compound	space group	system	theory	result
Ta2Ru4CoNi	P4/mmm	-	HSEsol	DOS within ~0.2 eV of EF 0.611 states/eV per atom
Cu1 In2 Mn1 S4	Amm2	-	PBEsol	V/N 21.8 Å³ per atom
H2 O6 P2 Zr1	P-3m1	+0.8% biaxial strain in the (0001) plane	HLE17	calculated direct gap Eg,dir 4.591 eV
Ba2 Mo2 O5 P1	P4/mmm	-	LDA	calculated band gap 0.00 eV